Within LDA, neutral Zn_Cd in Zn₂CdMgSe₄ (No. 25) (32-atom cell, from the pure elements) (remark: doubtful: it includes the strain energy of another functional's geometry) is found to have a formation enthalpy of -0.09 eV.
ordered AlP₀.₄As₀.₆ (No. 44) was studied in PET-OMAD-S+D3(BJ) (machine-learned potential), where its formation energy per atom equals -0.42 eV atom⁻¹.
Within HSE, a neutral Sb interstitial in In5Al3Sb8 (Cm) (48-atom cell) is found to have a calculated ε(lowest unoccupied) − ε(highest occupied) of 0.000 eV.
Within r²SCAN, a (110) film of Y3Zn2Ga (about 8 Å thick, with Sn for the outermost Ga) is found to have a near-Fermi-level density of states (DOS, window half-width ≈ 0.2 eV) of 0.724 states/eV per atom.
Within r2SCAN+SOC, neutral V_Si (4-fold site) in AlNi₄Y₂Si₃ (No. 115) (30-atom cell) is found to have a near-Fermi-level density of states (DOS, window half-width ≈ 0.4 eV) of 0.641 states/eV per atom.
Within LDA, a thin film exposing the (010) face of YLuO₄ (about 7 Å thick (on the ordered crystal's own axes), with La for the outermost Lu) is found to have a VBM depth below vacuum of 4.23 eV.
Ru₆Nb₅Ta (No. 71) was studied in r2SCAN+SOC (remark: doubtful: it includes the strain energy of another functional's geometry), where its formation energy per atom equals -0.34 eV atom⁻¹.
Within GGA-PBEsol, a neutral Ba vacancy (15-fold site) in Ba3Ga2 (P4/mbm) (40-atom cell) is found to have a near-Fermi-level density of states (DOS, window half-width ≈ 0.4 eV) of 1.234 states/eV per atom.
LiNiSO4F (P-1) was studied in RS-DDH, where its calculated largest energy gap near the Fermi level equals 7.046 eV, its calculated ε(lowest unoccupied) − ε(highest occupied) equals 7.046 eV and its maximum local spin moment equals 1.788 Bohr magnetons.
Within r²SCAN, Sc₈CN₃S₃ (No. 166) is found to have a near-Fermi-level density of states (DOS, window half-width ≈ 0.4 eV) of 0.335 states/eV per atom.
S_O (site 2 of 3) in BaO₆Cl₂ (No. 43) (1 in 24) was studied in DD-r2SCANH, where its calculated largest energy gap near the Fermi level equals 7.043 eV and its calculated ε(lowest unoccupied) − ε(highest occupied) equals 7.043 eV.
A (001) slab of MnP-type RhSb (9.5 Å film) was studied in vdW-DF3-opt1, where its vacuum work function equals 4.81 eV.